Calculated properties

HSE06 hybrid DFT predicts that BaPO3 [#225] has a theoretical minimum direct band gap of 3.218 eV. HSE06+D3(BJ) predicts that C10H11NTe [#2] (under an applied pressure of 1 GPa) has a theoretical minimum direct band gap of 3.716 eV and a directionally averaged hole effective mass (harmonic mean) of 2.454 m₀. DFT (PBEsol) gives Ga2Se3 [#169] ((10-10) biaxial strain, ε = +0.5%) a theoretical minimum direct band gap of 0.862 eV. In experiments on unstrained Ga2Se3 (α, sphalerite, F-43m), the smallest direct gap is 2.1 eV. MS-PBEl gives CdPb4S3Se2 [#139] a theoretical minimum direct band gap of 1.048 eV.